DFT results

| compound | system | theory | remark | result |
|---|---|---|---|---|
| an isolated pair of neutral Zr and Sn atoms | lowest electronic state found, relative to the separate atoms | scalar-relativistic PBE0 | not checked against measurements | interaction potential at an internuclear distance of 0.3 Å 11652.3 eV; interaction potential at an internuclear distance of 0.35 Å 8004.8 eV; interaction potential at an internuclear distance of 0.4 Å 5506.3 eV; interaction potential at an internuclear distance of 0.45 Å 3916.4 eV; interaction potential at an internuclear distance of 0.5 Å 2887.6 eV; interaction potential at an internuclear distance of 0.6 Å 1670.1 eV |
| isolated neutral Ga–Os atom pair | lowest-energy electronic solution found, vs. two non-interacting atoms | scalar-relativistic r2SCAN | not checked against measurements; lacks spin-orbit coupling, which matters here | interaction potential at an internuclear distance of 1 Å 172.3 eV; interaction potential at an internuclear distance of 1.1 Å 107.6 eV; interaction potential at an internuclear distance of 1.2 Å 67.83 eV; interaction potential at an internuclear distance of 1.3 Å 43.03 eV; interaction potential at an internuclear distance of 1.4 Å 26.99 eV; interaction potential at an internuclear distance of 1.5 Å 16.14 eV |
| isolated neutral Cl–Ar atom pair | lowest-energy electronic solution found, vs. two non-interacting atoms | scalar-relativistic LDA | not checked against measurements | interaction potential at an internuclear distance of 0.45 Å 976.7 eV; interaction potential at an internuclear distance of 0.5 Å 735.8 eV; interaction potential at an internuclear distance of 0.6 Å 449.9 eV; interaction potential at an internuclear distance of 0.7 Å 296.5 eV; interaction potential at an internuclear distance of 0.8 Å 199.7 eV; interaction potential at an internuclear distance of 0.9 Å 130.2 eV |
| isolated neutral Ca–Ga atom pair | lowest-energy electronic solution found, vs. two non-interacting atoms | scalar-relativistic CCSD(T) | not checked against measurements | interaction potential at an internuclear distance of 0.5 Å 1149.9 eV; interaction potential at an internuclear distance of 0.6 Å 615.0 eV; interaction potential at an internuclear distance of 0.7 Å 359.1 eV; interaction potential at an internuclear distance of 0.8 Å 226.0 eV; interaction potential at an internuclear distance of 0.9 Å 148.9 eV; interaction potential at an internuclear distance of 1 Å 99.83 eV |
| isolated neutral Y–Hg atom pair | lowest-energy electronic solution found, vs. two non-interacting atoms | scalar-relativistic r2SCAN | not checked against measurements | interaction potential at an internuclear distance of 0.35 Å 10539.2 eV; interaction potential at an internuclear distance of 0.4 Å 7264.3 eV; interaction potential at an internuclear distance of 0.45 Å 5093.8 eV; interaction potential at an internuclear distance of 0.5 Å 3623.3 eV; interaction potential at an internuclear distance of 0.6 Å 1973.1 eV; interaction potential at an internuclear distance of 0.7 Å 1155.9 eV |
| isolated neutral Lu–Bi atom pair | lowest-energy electronic solution found, vs. two non-interacting atoms | scalar-relativistic PBE0 | not checked against measurements; lacks spin-orbit coupling, which matters here | interaction potential at an internuclear distance of 1.2 Å 145.2 eV; interaction potential at an internuclear distance of 1.3 Å 96.98 eV; interaction potential at an internuclear distance of 1.4 Å 65.14 eV; interaction potential at an internuclear distance of 1.5 Å 43.53 eV; interaction potential at an internuclear distance of 1.6 Å 28.99 eV; interaction potential at an internuclear distance of 1.8 Å 12.31 eV |
| isolated neutral F–Te atom pair | lowest-energy electronic solution found, vs. two non-interacting atoms | scalar-relativistic Hartree-Fock | not checked against measurements | interaction potential at an internuclear distance of 0.2 Å 8557.5 eV; interaction potential at an internuclear distance of 0.25 Å 5270.7 eV; interaction potential at an internuclear distance of 0.3 Å 3477.1 eV; interaction potential at an internuclear distance of 0.35 Å 2426.1 eV; interaction potential at an internuclear distance of 0.4 Å 1744.9 eV; interaction potential at an internuclear distance of 0.45 Å 1267.4 eV |
| isolated neutral Ga–Te atom pair | lowest-energy electronic solution found, vs. two non-interacting atoms | scalar-relativistic PBE0 | not checked against measurements | interaction potential at an internuclear distance of 0.8 Å 468.1 eV; interaction potential at an internuclear distance of 0.9 Å 284.7 eV; interaction potential at an internuclear distance of 1 Å 174.8 eV; interaction potential at an internuclear distance of 1.1 Å 109.5 eV; interaction potential at an internuclear distance of 1.2 Å 69.84 eV; interaction potential at an internuclear distance of 1.3 Å 44.97 eV |
| isolated neutral Mg–Sn atom pair | lowest-energy electronic solution found, vs. two non-interacting atoms | scalar-relativistic MP2 | not checked against measurements | interaction potential at an internuclear distance of 0.2 Å 10716.5 eV; interaction potential at an internuclear distance of 0.25 Å 6595.9 eV; interaction potential at an internuclear distance of 0.3 Å 4372.5 eV; interaction potential at an internuclear distance of 0.35 Å 3050.2 eV; interaction potential at an internuclear distance of 0.4 Å 2166.4 eV; interaction potential at an internuclear distance of 0.45 Å 1558.0 eV |
| isolated neutral Br–Cd atom pair | lowest-energy electronic solution found, vs. two non-interacting atoms | scalar-relativistic ωB97M-V | not checked against measurements | interaction potential at an internuclear distance of 0.7 Å 827.2 eV; interaction potential at an internuclear distance of 0.8 Å 508.8 eV; interaction potential at an internuclear distance of 0.9 Å 311.2 eV; interaction potential at an internuclear distance of 1 Å 192.0 eV; interaction potential at an internuclear distance of 1.1 Å 121.1 eV; interaction potential at an internuclear distance of 1.2 Å 77.87 eV |
| isolated neutral Ga–Hg atom pair | lowest-energy electronic solution found, vs. two non-interacting atoms | scalar-relativistic PBE0 | not checked against measurements | interaction potential at an internuclear distance of 1.4 Å 34.66 eV; interaction potential at an internuclear distance of 1.5 Å 22.39 eV; interaction potential at an internuclear distance of 1.6 Å 14.45 eV; interaction potential at an internuclear distance of 1.8 Å 5.897 eV; interaction potential at an internuclear distance of 2 Å 2.222 eV; interaction potential at an internuclear distance of 2.2 Å 0.654 eV |
| isolated neutral P–Sn atom pair | lowest-energy electronic solution found, vs. two non-interacting atoms | scalar-relativistic ωB97M-V | not checked against measurements | interaction potential at an internuclear distance of 2 Å -1.800 eV; interaction potential at an internuclear distance of 2.2 Å -2.693 eV |
| isolated neutral Sc–Cs atom pair | lowest-energy electronic solution found, vs. two non-interacting atoms | scalar-relativistic r2SCAN | not checked against measurements | interaction potential at an internuclear distance of 2 Å 5.322 eV; interaction potential at an internuclear distance of 2.2 Å 2.435 eV; interaction potential at an internuclear distance of 2.4 Å 0.999 eV; interaction potential at an internuclear distance of 2.6 Å 0.262 eV; interaction potential at an internuclear distance of 2.8 Å -0.149 eV; interaction potential at an internuclear distance of 3 Å -0.386 eV |
| an isolated pair of neutral Al and Pb atoms | lowest electronic state found, relative to the separate atoms | scalar-relativistic PBE0 | not checked against measurements | interaction potential at an internuclear distance of 0.6 Å 891.6 eV; interaction potential at an internuclear distance of 0.7 Å 538.8 eV; interaction potential at an internuclear distance of 0.8 Å 338.2 eV; interaction potential at an internuclear distance of 0.9 Å 212.8 eV |
| isolated neutral He–Be atom pair | lowest-energy electronic solution found, vs. two non-interacting atoms | scalar-relativistic r2SCAN | not checked against measurements | interaction potential at an internuclear distance of 0.6 Å 24.96 eV; interaction potential at an internuclear distance of 0.7 Å 15.12 eV; interaction potential at an internuclear distance of 0.8 Å 9.528 eV; interaction potential at an internuclear distance of 0.9 Å 6.340 eV; interaction potential at an internuclear distance of 1 Å 4.496 eV; interaction potential at an internuclear distance of 1.1 Å 3.340 eV |
| an isolated pair of neutral Pd and In atoms | lowest electronic state found, relative to the separate atoms | scalar-relativistic MP2 | not checked against measurements | interaction potential at an internuclear distance of 1.5 Å 26.87 eV; interaction potential at an internuclear distance of 1.6 Å 15.98 eV; interaction potential at an internuclear distance of 1.8 Å 4.434 eV; interaction potential at an internuclear distance of 2 Å -0.191 eV; interaction potential at an internuclear distance of 2.2 Å -1.830 eV |
| isolated neutral Mn–Nb atom pair | lowest-energy electronic solution found, vs. two non-interacting atoms | scalar-relativistic ωB97M-V | not checked against measurements | interaction potential at an internuclear distance of 0.6 Å 943.1 eV; interaction potential at an internuclear distance of 0.7 Å 525.5 eV; interaction potential at an internuclear distance of 0.8 Å 289.2 eV; interaction potential at an internuclear distance of 0.9 Å 163.1 eV; interaction potential at an internuclear distance of 1 Å 93.68 eV; interaction potential at an internuclear distance of 1.1 Å 53.75 eV |
| isolated neutral Ne–Ca atom pair | lowest-energy electronic solution found, vs. two non-interacting atoms | scalar-relativistic CCSD(T) | not checked against measurements | interaction potential at an internuclear distance of 2.6 Å 0.283 eV; interaction potential at an internuclear distance of 2.8 Å 0.205 eV; interaction potential at an internuclear distance of 3 Å 0.146 eV; interaction potential at an internuclear distance of 3.25 Å 0.092 eV; interaction potential at an internuclear distance of 3.5 Å 0.055 eV |
| isolated neutral N–Re atom pair | lowest-energy electronic solution found, vs. two non-interacting atoms | scalar-relativistic Hartree-Fock | not checked against measurements | interaction potential at an internuclear distance of 0.5 Å 786.3 eV; interaction potential at an internuclear distance of 0.6 Å 434.5 eV; interaction potential at an internuclear distance of 0.7 Å 245.6 eV |
| isolated neutral Xe–W atom pair | lowest-energy electronic solution found, vs. two non-interacting atoms | scalar-relativistic PBE0 | not checked against measurements; lacks spin-orbit coupling, which matters here | interaction potential at an internuclear distance of 2 Å 6.478 eV; interaction potential at an internuclear distance of 2.2 Å 3.161 eV; interaction potential at an internuclear distance of 2.4 Å 1.466 eV; interaction potential at an internuclear distance of 2.6 Å 0.648 eV; interaction potential at an internuclear distance of 2.8 Å 0.279 eV; interaction potential at an internuclear distance of 3 Å 0.112 eV |
| isolated neutral Ni–La atom pair | lowest-energy electronic solution found, vs. two non-interacting atoms | scalar-relativistic CCSD(T) | not checked against measurements | interaction potential at an internuclear distance of 0.45 Å 3119.9 eV; interaction potential at an internuclear distance of 0.5 Å 2223.7 eV; interaction potential at an internuclear distance of 0.6 Å 1217.8 eV; interaction potential at an internuclear distance of 0.7 Å 706.9 eV; interaction potential at an internuclear distance of 0.8 Å 414.7 eV; interaction potential at an internuclear distance of 0.9 Å 242.3 eV |
| an isolated pair of neutral H and Sr atoms | lowest electronic state found, relative to the separate atoms | scalar-relativistic CCSD(T) | not checked against measurements | interaction potential at an internuclear distance of 0.25 Å 501.9 eV; interaction potential at an internuclear distance of 0.3 Å 344.1 eV; interaction potential at an internuclear distance of 0.35 Å 249.0 eV; interaction potential at an internuclear distance of 0.4 Å 186.3 eV; interaction potential at an internuclear distance of 0.45 Å 141.8 eV; interaction potential at an internuclear distance of 0.5 Å 109.0 eV |
| an isolated pair of neutral Mg and K atoms | lowest electronic state found, relative to the separate atoms | scalar-relativistic PBE0 | not checked against measurements | interaction potential at an internuclear distance of 0.4 Å 1094.4 eV; interaction potential at an internuclear distance of 0.45 Å 800.8 eV; interaction potential at an internuclear distance of 0.5 Å 590.1 eV; interaction potential at an internuclear distance of 0.6 Å 340.7 eV; interaction potential at an internuclear distance of 0.7 Å 213.0 eV; interaction potential at an internuclear distance of 0.8 Å 143.0 eV |
| isolated neutral Br–Hf atom pair | lowest-energy electronic solution found, vs. two non-interacting atoms | scalar-relativistic CCSD(T) | not checked against measurements; lacks spin-orbit coupling, which matters here; less sure, as one determinant describes the pair poorly | interaction potential at an internuclear distance of 2 Å -1.774 eV; interaction potential at an internuclear distance of 2.2 Å -3.803 eV |
| isolated neutral H–As atom pair | lowest-energy electronic solution found, vs. two non-interacting atoms | scalar-relativistic LDA | not checked against measurements | interaction potential at an internuclear distance of 0.05 Å 6443.2 eV; interaction potential at an internuclear distance of 0.07 Å 4043.2 eV; interaction potential at an internuclear distance of 0.1 Å 2376.0 eV; interaction potential at an internuclear distance of 0.125 Å 1662.3 eV; interaction potential at an internuclear distance of 0.15 Å 1215.0 eV; interaction potential at an internuclear distance of 0.2 Å 699.4 eV |
| isolated neutral Rh–Re atom pair | lowest-energy electronic solution found, vs. two non-interacting atoms | scalar-relativistic MP2 | not checked against measurements; lacks spin-orbit coupling, which matters here | interaction potential at an internuclear distance of 1.1 Å 141.2 eV; interaction potential at an internuclear distance of 1.2 Å 84.47 eV; interaction potential at an internuclear distance of 1.3 Å 49.27 eV; interaction potential at an internuclear distance of 1.4 Å 27.57 eV |
| an isolated pair of neutral He and Pd atoms | lowest electronic state found, relative to the separate atoms | scalar-relativistic MP2 | not checked against measurements | interaction potential at an internuclear distance of 0.07 Å 10769.8 eV; interaction potential at an internuclear distance of 0.1 Å 6256.2 eV; interaction potential at an internuclear distance of 0.125 Å 4314.0 eV; interaction potential at an internuclear distance of 0.15 Å 3125.6 eV; interaction potential at an internuclear distance of 0.2 Å 1836.6 eV; interaction potential at an internuclear distance of 0.25 Å 1193.1 eV |
| isolated neutral I–Lu atom pair | lowest-energy electronic solution found, vs. two non-interacting atoms | scalar-relativistic Hartree-Fock | not checked against measurements | interaction potential at an internuclear distance of 0.4 Å 8220.6 eV; interaction potential at an internuclear distance of 0.45 Å 5649.7 eV; interaction potential at an internuclear distance of 0.5 Å 4009.9 eV; interaction potential at an internuclear distance of 0.6 Å 2177.4 eV; interaction potential at an internuclear distance of 0.7 Å 1246.2 eV; interaction potential at an internuclear distance of 0.8 Å 738.8 eV |
| isolated neutral As–Xe atom pair | lowest-energy electronic solution found, vs. two non-interacting atoms | scalar-relativistic CCSD(T) | not checked against measurements | interaction potential at an internuclear distance of 0.8 Å 535.4 eV; interaction potential at an internuclear distance of 0.9 Å 332.9 eV; interaction potential at an internuclear distance of 1 Å 215.1 eV; interaction potential at an internuclear distance of 1.1 Å 144.2 eV; interaction potential at an internuclear distance of 1.2 Å 98.96 eV; interaction potential at an internuclear distance of 1.3 Å 68.70 eV |
| an isolated pair of neutral Be and Ag atoms | lowest electronic state found, relative to the separate atoms | scalar-relativistic r2SCAN | not checked against measurements | interaction potential at an internuclear distance of 0.9 Å 53.59 eV; interaction potential at an internuclear distance of 1 Å 32.68 eV; interaction potential at an internuclear distance of 1.1 Å 20.17 eV; interaction potential at an internuclear distance of 1.2 Å 12.45 eV; interaction potential at an internuclear distance of 1.3 Å 7.542 eV; interaction potential at an internuclear distance of 1.4 Å 4.326 eV |
| isolated neutral Li–Mn atom pair | lowest-energy electronic solution found, vs. two non-interacting atoms | scalar-relativistic CCSD(T) | not checked against measurements | interaction potential at an internuclear distance of 0.7 Å 66.66 eV; interaction potential at an internuclear distance of 0.8 Å 40.84 eV; interaction potential at an internuclear distance of 0.9 Å 25.42 eV; interaction potential at an internuclear distance of 1 Å 16.47 eV; interaction potential at an internuclear distance of 1.1 Å 11.37 eV; interaction potential at an internuclear distance of 1.2 Å 8.453 eV |
| isolated neutral Li–N atom pair | lowest-energy electronic solution found, vs. two non-interacting atoms | scalar-relativistic LDA | not checked against measurements | interaction potential at an internuclear distance of 1.2 Å 1.250 eV; interaction potential at an internuclear distance of 1.3 Å -0.250 eV; interaction potential at an internuclear distance of 1.4 Å -1.154 eV; interaction potential at an internuclear distance of 1.5 Å -1.658 eV |